compound, space group, case, functional, result
Ga3AlP2Sb2, R3m, "point defect Cd_Ga (site 1 of 3), 1 in every 12 substituted", HISS, density of states within about 0.4 eV of the Fermi energy 0.096 states/eV per atom
RuIr3Co3, P63/m, "Cu substituting for Ru, 1 in 4", PBEsol, density of states within about 0.4 eV of the Fermi energy 1.333 states/eV per atom; spin polarisation of the electronic states near the Fermi level 2.52 %; maximum local spin moment 1.192 μ_B
Sc4Mo4B5C, P1, -, HSE06, density of states within about 0.4 eV of the Fermi energy 0.339 states/eV per atom; ΔH_mix relative to Sc2Mo2C3 (C2/m) and Sc2Mo2B3 (C2/m) 14.2 meV per atom
CdHg3S4, Pm-3m, -, mTASK, density of states within about 0.4 eV of the Fermi energy 0.275 states/eV per atom